{"compound": "Nb2AlC MAX phase", "method": "DFT-PBEsol", "density of states N(E) averaged over approximately EF ± 0.4 eV [states/eV per atom]": 0.355}
{"compound": "ZrNiGeSi", "space_group": "#6", "system": "Sb dopant on a Si site (4-fold site), 25% Sb-doped", "method": "DFT-PBE", "density of states N(E) averaged over approximately EF ± 0.4 eV [states/eV per atom]": 0.544}